DFT results

When Au2In2SeS3 [C2] is calculated with r²SCAN+D3(BJ)-ATM, the cell volume per atom is 24.8 Å³ per atom.